Computed values

formula	space group	system	theory	remark	result
BBrN2Sr2	R-3m, No. 166	T = 300 K	DFT (r2SCAN)	-	median vg of heat-carrying phonons along the κ_max direction 1.6 km s⁻¹; median phonon scattering time for heat-carrying modes in the direction of best heat conduction 9.2 ps
Pd4Sn4Sr3	C2/m, No. 12	-	DFT (r2SCAN)	-	daylight transmission at 10 nm thickness 43 %
Zr6MnGe2	P-62m	-	r²SCAN + SOC	-	local orbital moment on Mn for spin quantisation along the c axis -0.006 μB; orbital moment per Mn atom (M ∥ a) -0.007 μB
CoRh5	Pmmm, No. 47	-	r²SCAN + SOC	-	MAE per unit volume 0.39 MJ/m³; magnetocrystalline energy 0.20 meV per magnetic atom
Al2CS	P-4m2, No. 115	-	DFT (r2SCAN)	signs depend on the cell's orientation	Pockels tensor component r51 (electronic part) -0.80 pm/V; Pockels tensor component r13 (electronic part) -0.83 pm/V
IrZn5Zr6	Cmmm, No. 65	193Ir Mössbauer spectrum	DFT (r2SCAN)	-	electric quadrupole splitting at the iridium nucleus 0.94 mm/s; EFG tensor eigenvalue Vzz for Ir 5.28 ×10²¹ V/m²; Ir-site field-gradient asymmetry parameter 0.99
O12Pm6U	R-3, No. 148	-	DFT (r2SCAN)	4f levels left out	formation energy E_f calculated with spin–orbit coupling (SOC) -3.726 eV/atom
Rh5Si3	Pbam, No. 55	-	DFT (r2SCAN)	-	lowest bulk plasmon energy 20.28 eV; energy width ΔE of the hyperbolic window 0.00 eV
FeNi9Si2	P4/mmm, No. 123	-	r²SCAN + SOC	-	MAE per unit volume -0.044 MJ/m³; magnetocrystalline energy -0.0058 meV per magnetic atom
Pd3Pt2V	Cmmm, No. 65	-	DFT (r2SCAN)	-	Curie temp. 251 K; MFA critical temperature Tc 302 K; paramagnetic Curie temperature θp 302 K; spin-wave bandwidth 264 meV
MgP2	P43212	-	r²SCAN + SOC	-	intrinsic Seebeck coefficient along the a axis at 900 K -552 μV K⁻¹
BiCsF6Na	P-31c, No. 163	-	DFT (r2SCAN)	-	net magnetization 0.00 Bohr magnetons per atom
RbFeF4 (rubidium tetrafluoroferrate(III))	P4/mmm, No. 123	-	r²SCAN + SOC	-	local orbital moment on Fe for spin quantisation along the c axis 0.011 μB; orbital moment per Fe atom (M ∥ a) 0.012 μB
SrAg(SO4)2	P-1	-	DFT (r2SCAN)	-	Ag a-axis RMS displacement at 298 K 0.087 Å; RMS atomic displacement (Ag, b axis, 298 K) 0.099 Å; 298 K rms displacement ⟨u_c²⟩^(1/2) of silver atoms 0.101 Å; Sr a-axis RMS displacement at 298 K 0.106 Å; RMS atomic displacement (Sr, b axis, 298 K) 0.116 Å; 298 K rms displacement ⟨u_c²⟩^(1/2) of strontium atoms 0.113 Å
Ba10Bi3Sb3	P-62m, No. 189	-	r²SCAN+rVV10	-	me* in the ab plane 1.0 mₑ; me*[001] 0.38 mₑ
Hg2La	P6/mmm, No. 191	-	DFT (r2SCAN)	-	EFG tensor eigenvalue Vzz for Hg 30.9 ×10²¹ V/m²; Hg-site field-gradient asymmetry parameter 0.00
Cs2H6MnRb	I4/mmm, No. 139	-	DFT (r2SCAN)	-	D(EF) 0.017 per eV per atom
CuHgSeCl	Pbam	-	DFT (r2SCAN)	-	magnitude of CQ(Hg) 500 MHz; highest ν_NQR(Hg) 250 MHz
FeGa2La	Cmcm, No. 63	-	r²SCAN + SOC	-	μ_orb of La (spins ∥ b) -0.013 μB; μ_orb of Fe (spins ∥ b) 0.069 μB; μ_orb of Ga (spins ∥ b) -0.003 μB; orbital moment per La atom (M ∥ a) -0.003 μB; orbital moment per Fe atom (M ∥ a) 0.056 μB; orbital moment per Ga atom (M ∥ a) -0.001 μB
Ge2IrSr	Cmcm, No. 63	-	DFT (r2SCAN)	-	magnitude of CQ(Ir) 133 MHz; highest ν_NQR(Ir) 75.2 MHz
Sn3O4 (tritin tetroxide)	P4_2/mbc, No. 135	-	r²SCAN + SOC	-	Seebeck coefficient at zero doping and 900 K with 1/τ(E) ∝ DOS(E) -1011 μV K⁻¹
CoNi7	P-6m2	-	r²SCAN + SOC	-	MAE per unit volume -0.12 MJ/m³; magnetocrystalline energy -0.0076 meV per magnetic atom
GeNb2O6	C2/c	-	r²SCAN + SOC	-	intrinsic electrical conductivity divided by the relaxation time at 900 K 2.6e-05 ×10¹⁸ per Ω m s
Sr2BiGaO6	I4/m	-	HSE06 + SOC	-	intrinsic Seebeck coefficient along the a axis at 900 K -826 μV K⁻¹; thermopower S (undoped, c direction, 900 K) -704 μV K⁻¹